Crystal	Space group	Case	Functional	Result
Na$_2$CuAuO$_4$	P2/m, no. 10	temperature: 300	Boltzmann equation in r²SCAN+U	κ$_l$,avg (300 K, phonon BTE, r2SCAN+U) 12.45 W/(m K); lowest directional κ$_L$ at room temperature (r²SCAN+U) 3.16 W/(m K); maximum-to-minimum directional phonon thermal conductivity ratio at room temperature from r²SCAN+U 8.9; mean relative phonon linewidth at room temperature (r2SCAN+U) 2.6 %; κ$_C$/(κ$_P$ + κ$_C$) at room temperature (r2SCAN+U phonon BTE) 2.81 %
CaCoRhO4	Pnma	-	HSE	calculated electronic band gap 2.73 eV
LiNbGa$_2$	P4/mmm, no. 123	-	GGA-PBEsol	shear modulus μ 77 GPa; Young's modulus (Y) 188 GPa
LaAlF$_6$	R-3m, no. 166	-	HSE	calculated smallest direct band-gap energy E$_g$,dir 8.75 eV